Computed values

Task: estimate the hybrid DFT (HSE06) result for Cd on Ga's site next to interstitial F in wurtzite GaN (P63mc) (charge -1, spin 1/2, about C1 symmetry, nucleus: Ga with 4 N at 1.93 to 1.95 Å, 4.54 Å from the atom with the most spin).
Answer: quadrupole coupling eQVzz/h of ⁶⁹Ga -5.24 MHz, field-gradient asymmetry η 0.03, net spin on the atom (in its Voronoi cell) 0.006 electrons, net s spin on the atom (in its PAW sphere) 0.001 electrons, net p spin on the atom (in its PAW sphere) 0.006 electrons and net d spin on the atom (in its PAW sphere) 0.002 electrons

Task: estimate the r2SCAN on r2SCAN+rVV10 geometries result for an S atom (bonded to 2 H, and to Zr of the surface; donating an H bond to O) of intact adsorbed H2S on bare monoclinic ZrO2(-111) (coverage 0.75 per nm²) (remark: at best metastable, as a reacted form is lower).
Answer: Bader charge of S (ground state) -0.13 e, Bader charge of S (with the core hole, counting its charge) -0.12 e and adsorbate's gain of Bader electrons with the core hole (which overstates the charge transfer) 0.25

Q: What does TASK give for interstitial B near the interface of SiO2 on Si(001) (model 2) (0.6 Å into the Si from interface 1, bonded to 2 O + 1 Si at charge +1, bonded to 2 O + 1 Si at charge -1) (remark: one site in one model; includes a wider rearrangement of the stack; not converged with the cell's size; the same calculation in HSE06 missed its lab check)?
A: The effective correlation energy U (charge 0) is 0.91 eV.

Task: estimate the RPBE//r2SCAN+rVV10 result for the ligand transfer F* + SiCl4 → Cl* + SiFCl3, which hands Cl to a top Al atom (originally bonded to 3 O and 3 F; already with 2 Cl in place of as many F) on surface-fluorinated α-Al₂O₃(0001), 15.3 F nm⁻² (surface unit cell of 1.37 nm²) (remark: not checked against measurements; a surface atom is also pulled from its site; the product has a lower form).
Answer: reaction energy (from the separated reactants to the separated products) 0.61 eV and desorption energy of the gaseous product -0.71 eV

Task: estimate the TASK on r2SCAN geometries result for Ge-substituted cubic BN (F-43m) ([Ge] = 1.3×10²¹ cm⁻³, 1.56% of B sites) (periodic dopants in the neutral charge state, lattice vectors of the r2SCAN-relaxed undoped host, spin-orbit effects omitted) (remark: not checked against measurements).
Answer: Fermi level above the conduction band edge 0.502 eV

Q: What does r2SCAN+rVV10 give for the band of the O-H stretch of OH bonded to Si (3 modes per cell) at the reacting site after the step O-H* + SiMe3(NMe2) → O-SiMe3* + HNMe2 on silicon (111) surface terminated with one OH group per outermost atom (1.2 nm² supercell) (remark: an idealized termination; the product may have lower forms)?
A: The mean length of the stretching bonds is 0.965 Å and the Cartesian force constant between the bond's two atoms (along the bond) is 48.5 eV/Å².

Task: estimate the HISS result for V_P near the interface of pseudomorphic In₀.₅Ga₀.₅P on GaAs(001) (distance into In₀.₅Ga₀.₅P from interface 1: 3.5 Å, first coordination shell of 2 Ga and 2 In) (remark: one site in one model; a metastable level in HSE06; includes a wider rearrangement of the stack; the same calculation in HSE06 missed its lab check).
Answer: transition level above valence band of GaAs (-1/-2) 1.55 eV

Q: What does HSE06 ΔSCF on r2SCAN+rVV10 geometries give for a surface In atom (bonded to 5 O, and to N of the adsorbate; 1.1 Å below the adsorbate-free surface's top heavy atom; one of 2 alike) beside the adsorbed product of the step O-H* + Sn(NMe2)4 → O-Sn(NMe2)3* + HNMe2 on hydroxylated bixbyite In₂O₃(111) surface with 3.4 bridging OH groups per nm² (surface coverage 0.56 nm⁻²) (remark: its lab check passed, but had no case like this; its calibration, in a metal, may not carry over; the product may have lower forms)?
A: The core-level In 3d5/2 binding energy (from the vacuum level of the adsorbate-free surface, calibrated to one measured line) is 448.18 eV.

Q: What does DFT (r2SCAN) give for Rh migration by the vacancy mechanism in CoSi2 (Fm-3m) (starting from Rh on Si's site and a vacancy of Si, whose lowest pair has Rh moved to Co's site) (remark: this method missed its lab check; an upper bound; a lower path may be missing)?
A: The activation energy of diffusion at a fixed vacancy concentration is 1.17 eV.

Q: What does PBEsol ΔSCF on r2SCAN+rVV10 geometries give for a surface O atom (bonded to O and 4 La; 2.1 Å below the adsorbate-free surface's top heavy atom) beside reacted SF6 (split into F4S (on La) and 2 × F (on La)) on bare hexagonal La₂O₃(0001) surface (surface coverage 0.83 nm⁻²) (remark: its lab check passed, but had no case like this; other products may be lower; a little less sure, as it converged slowly)?
A: The core-level O 1s binding energy (from the vacuum level of the adsorbate-free surface, calibrated to one measured line) is 536.35 eV.

Task: estimate the r2SCAN+rVV10//rev-vdW-DF2 result for the formation of SiH₃SiH₂* and H* from Si₂H₆* on the Ni/Si-terminated NiSi(111) slab with Cl preadsorbed at an areal density of 6.9 nm⁻² (1.16 nm² surface supercell) (remark: the same calculation in rev-vdW-DF2 missed its lab check on clean surfaces' barriers; the surface itself rearranges; any barrier to entering the layer is left out; the top lies below the separated reactants or products).
Answer: energy of the transition state relative to the gas-phase reactant -0.56 eV

Task: estimate the rev-vdW-DF2 result for the band of the symmetric Si-C stretch of CH3 bonded to Si (one mode per cell) on amorphous SiO2 with 4.1 Si-CH3 per nm² (1.5 nm² cell) (remark: one small patch, and a learned potential made the glass).
Answer: mean length of the stretching bonds 1.855 Å

Task: estimate the DFT (PBEsol) result for random substitution of titanium by vanadium in TiSi₂ (titanium disilicide) (Fddd, No. 70) (c = 2.9/100 per lattice site, or 9% relative to Ti sites only).
Answer: density 4.22 g/cm³ and volume change from the perfect crystal with as many sites (uncertain by 0.5 points or more) -0.7 %

Q: What does LAK + Landauer transport give for the Mg impurity in a Σ3 [11̄0](112) symmetric tilt boundary of FCC Ir (Ir-site substitution, solute areal density 5.52 nm⁻²) (remark: the same calculation in r2SCAN missed its lab check on pure metals' clean boundaries; may not be converged)?
A: The specific resistance added to the clean boundary's is 0.533 fΩ m², the specific resistance is 1.14 fΩ m², the mean electron reflection probability is 69.1 % and the Landauer conductance per area is 0.6085 ×10¹⁵ S/m².

Q: What does DFT (r2SCAN) give for an O atom (bonded to 1 In, 1 Ga and 1 Zn; 2.47 Å from the defect) at interstitial H (charge -1; as H on metal; nearest metals Zn at 1.6 Å, Ga at 1.7 Å, Zn at 3.0 Å, Ga at 3.2 Å and In at 3.3 Å) in a-InGaZnO₄ model prepared by cooling at 3 K/ps (remark: such values missed their lab check; a learned potential made the glass; usually not the lowest form at this charge)?
A: The quadrupole coupling C_Q of ¹⁷O is 3.07 MHz and the field-gradient asymmetry η is 0.84.

Q: What does LAK on r2SCAN geometries give for an O atom (bonded to 1 In, 1 Ga and 1 Zn; 2.85 Å from the defect) at an O vacancy (charge 0; the missing O was bonded to 2 Ga and 1 Zn; nearest metals Ga at 1.5 Å, Zn at 1.8 Å, In at 2.5 Å, Ga at 3.0 Å and Zn at 3.2 Å) in amorphous In-Ga-Zn oxide (In:Ga:Zn = 2:3:1) (remark: such values missed their lab check; a learned potential made the glass)?
A: The quadrupole coupling C_Q of ¹⁷O is 5.38 MHz.

Q: What does RPBE//r2SCAN+rVV10 give for the reaction GaH* + F* + SiH4(g) → GaH2* + SiH3F(g) at a top Ga atom (originally bonded to 5 F) on GaF₃(011̄2) surface at its five-coordinated site (surface unit cell of 2.01 nm²) (remark: not checked against measurements; a state may be metastable)?
A: The reaction energy of the ligand's uptake is 0.11 eV.

Task: estimate the harmonic transition-state theory on RPBE//rev-vdW-DF2 result for the reaction Pt(CH3)2(cod)* + H* → Pt(CH3)(cod)* + CH4* on Pt(111) (cod: 1,5-cyclooctadiene).
Answer: log10 of the forward rate constant in s⁻¹ (200 °C, per site at unit coverages) 5.0, log10 of the forward rate constant in s⁻¹ (300 °C, per site at unit coverages) 6.4, log10 of the forward rate constant in s⁻¹ (400 °C, per site at unit coverages) 7.5 and log10 of the backward rate constant in s⁻¹ (300 °C, per site at unit coverages) -4.5

Q: What does LAK on r2SCAN geometries give for an H atom (neighbours Ga at 1.74 Å (which has 4 O), In at 1.99 Å (5 O); nearest O at 2.48 and 2.48 Å) at an O vacancy holding two H (charge 0; as two H on metals; the missing O was bonded to 1 In and 2 Ga; nearest metals Ga at 2.0 Å, In at 2.0 Å, Ga at 2.4 Å, Ga at 3.0 Å and Ga at 3.2 Å) in amorphous In-Ga-O with In:Ga = 1:5 (remark: such values missed their lab check, which had only other elements; a learned potential made the glass)?
A: The quadrupole coupling C_Q of ²H is 0.040 MHz and the field-gradient asymmetry η is 0.84.

Task: estimate the rev-vdW-DF2 result for Al(CH₂CHCH₂)(ads) → Al(ads) + CH₂CHCH₂(ads) on NiAl(100), Al termination (remark: this method puts whole depositions too far uphill).
Answer: reaction energy (each species adsorbed separately) -0.86 eV

Task: estimate the DD-RSH-CAM result for the La_Zr defect in ordered Hf₀.₅Zr₀.₅O₂ (Cmmm, No. 65) (remark: less sure for a partly filled d or f shell; this method missed its lab check).
Answer: transition level above valence band (+1/-1) 1.36 eV and transition level below conduction band (+1/-1) 5.16 eV

Task: estimate the r2SCAN ΔSCF on r2SCAN+rVV10 geometries result for a surface O atom (bonded to 2 Hf, and to Zr of the adsorbate; 0.6 Å below the adsorbate-free surface's top heavy atom) beside the adsorbed product of the step O-H* + O-Zr(OH)3* → (O)2Zr(OH)2* + H2O (earlier: ZrCl4 binds at O-H and loses Cl as HCl, then H2O replaces the grafted group's Cl with OH, releasing HCl (three times)) on hydroxylated monoclinic HfO2(-111), with 2.3 terminal OH and 2.3 bridging OH per nm² (coverage 0.76 per nm²) (remark: its lab check passed, but had no case like this; the product may have lower forms).
Answer: core-level O 1s binding energy (from the vacuum level of the adsorbate-free surface, calibrated to one measured line) 535.47 eV, core-level O 1s binding-energy shift (relative to the substrate's own line) 0.27 eV, initial-state part of the O 1s shift (relative to the substrate's own line) 0.06 eV and final-state (screening) part of the O 1s shift (relative to the substrate's own line) 0.21 eV

Q: What does r2SCAN-D4/SMD//B3LYP-D4 give for the aqueous cleavage of the Ge-Ge bond of GeH2-Ge on an edge of a ten-atom cage cut from germanium and capped with H, as on a (100) face (a cluster model of germanium) by water (adduct-free direct route in pure H₂O, 3 explicit waters in addition to the reactants) (remark: this method missed its lab check; rough, as its top isn't a saddle; ωB97M-V's barriers for Ge and SiGe are far above those from measured etch rates)?
A: The Gibbs energy barrier at 25 °C (largest rise from the reactants or any minimum reached first) is 159.3 kJ/mol and the log10 of the Eyring rate per bond in s⁻¹ (25 °C, in pure water) is -15.1.

Task: estimate the ωB97M-V//ωB97X-D3(BJ) result for the gas-phase dissociation Mg(NH2)(NHtBu)⁻ → Mg(NHtBu)⁻ + NH2 (remark: not checked against measurements).
Answer: dissociation energy at 0 K 2.68 eV